Within r2SCAN+rVV10, a shorted MFM stack of TaC(110)/o-Hf<sub>0.5</sub>Zr<sub>0.5</sub>O<sub>2</sub>(001) (Pca21)/TaC(110) (8 cation planes thick, ordered alloy, rock-salt TaC strained to the film, abrupt single-domain model, polarization relative to cubic fluorite, planes numbered from the interface the polarization points away from) (remark: not checked against measurements) is found to have a mean net Bader charge on the cations of cation layer 7 of 2.65 e and a mean net Bader charge on the cations of cation layer 8 of 2.39 e. Within r2SCAN+rVV10, a slab of hexagonal wurtzite ZnO(0001) in contact on both sides with the (0001) surface of short-circuited zirconium electrodes (8 cation planes thick, hcp Zr strained to fit the film, single domain, planes counted from the interface that the polarization points away from) (remark: not checked against measurements; an interface reacted) is found to have a mean net Bader charge on the cations of cation layer 7 of 0.84 e and a mean net Bader charge on the cations of cation layer 8 of -0.45 e. a shorted capacitor of polar (Pca21) ZrO2 (001) between W(110) electrodes (8 cation planes thick, bcc W strained to fit the film, abrupt single-domain model, polarization counted from cubic fluorite, with 1/2 O removed for each outermost cation at its top interface, polarized toward the top interface, planes counted from the interface that the polarization points away from) was studied in r2SCAN+rVV10 (remark: not checked against measurements), where its mean net Bader charge on the cations of cation layer 7 equals 2.67 e and its mean net Bader charge on the cations of cation layer 8 equals 2.11 e. the bottom Pt(111) / wurtzite Al<sub>0.67</sub>Sc<sub>0.33</sub>N (0001) / top W(110) capacitor at short circuit (8 cation planes thick, ordered alloy with zigzag chains of the rarer cation, fcc Pt and bcc W strained to fit the film, abrupt single-domain model, polarized away from the top interface, planes counted from the interface that the polarization points away from) was studied in r2SCAN+rVV10 (remark: not checked against measurements; an electrode reconstructed), where its mean net Bader charge on the cations of cation layer 7 equals 2.22 e and its mean net Bader charge on the cations of cation layer 8 equals 2.18 e. Within r2SCAN+rVV10, a shorted metal-ferroelectric-metal structure of Pca2_1 Hf<sub>0.5</sub>Zr<sub>0.5</sub>O<sub>2</sub>(001) with V(110) as top and bottom electrodes (8 cation planes thick, ordered alloy, bcc V strained to fit the film, abrupt single-domain model, polarization counted from cubic fluorite, polarized from bottom to top, with one O moved from the film's outermost layer into the electrode at the top interface, one per 79 Å², neutral cell, planes counted from the interface that the polarization points away from) (remark: not checked against measurements) is found to have a mean net Bader charge on the cations of cation layer 7 of 2.65 e and a mean net Bader charge on the cations of cation layer 8 of 1.99 e. Within r2SCAN+rVV10, a short-circuited metal-insulator-metal stack (metal: W(110), insulator: wurtzite Al<sub>0.67</sub>Sc<sub>0.33</sub>N(0001)) (8 cation planes thick, ordered alloy with zigzag chains of the rarer cation, bcc W strained to fit the film, abrupt single-domain model, with 1 N added for each outermost cation at its top interface, polarized away from the top interface, planes counted from the interface that the polarization points away from) (remark: not checked against measurements; an electrode reconstructed) is found to have a mean net Bader charge on the cations of cation layer 7 of 2.22 e and a mean net Bader charge on the cations of cation layer 8 of 2.10 e. Within r2SCAN+rVV10, a wurtzite-phase Al<sub>0.67</sub>Sc<sub>0.33</sub>N (0001) layer between two grounded Ti-terminated TiN (111) contacts (8 cation planes thick, ordered alloy with zigzag chains of the rarer cation, rock-salt TiN strained to fit the film, abrupt single-domain model, polarized from bottom to top, with one added N atom in the layer of cation plane 3 from the bottom, one per 55 Å², neutral cell, planes counted from the interface that the polarization points away from) (remark: not checked against measurements; the electrode is strained by up to 5.6%) is found to have a mean net Bader charge on the cations of cation layer 7 of 2.22 e and a mean net Bader charge on the cations of cation layer 8 of 1.76 e. Within r2SCAN+rVV10, a short-circuited metal-insulator-metal stack (metal: Ag(111), insulator: wurtzite Ga<sub>0.67</sub>Sc<sub>0.33</sub>N(0001)) (8 cation monolayers, alloy ordered with zigzag chains of the minor cation, misfit taken up by straining the fcc Ag, atomically abrupt interfaces, no domain walls, numbering starts at the interface with negative polarization charge) (remark: not checked against measurements) is found to have a mean net Bader charge on the cations of cation layer 7 of 1.70 e and a mean net Bader charge on the cations of cation layer 8 of 1.48 e.